First-principles data

Compound  Space group  System  Functional  Remark  Result
AuMgBa  #187  K at the Ba position, sublattice concentration 1/8  r²SCAN+SOC  -  density of electronic states g(E) within roughly 0.4 eV on either side of the Fermi level 0.656 states/eV per atom
TaHfCa2N4  #10  O at the N position (next to 3 Ca, 2 Hf and 1 Ta), sublattice concentration 1/16  r²SCAN+SOC  -  density of electronic states g(E) within roughly 0.4 eV on either side of the Fermi level 0.217 states/eV per atom
Pd9ZrHf2  #123  neutral Hf vacancy, 24 atoms per supercell  HSE06  doubtful: the average over energy may be far from the value at the Fermi level itself, and can even change the other way  density of electronic states g(E) within roughly 0.4 eV on either side of the Fermi level 0.256 states/eV per atom
NiPtCo4  #25  -  r2SCAN  -  density of electronic states g(E) within roughly 0.4 eV on either side of the Fermi level 0.896 states/eV per atom; spin polarization near the Fermi level -67.82 %; highest spin magnetic moment among all atomic sites 1.959 Bohr magnetons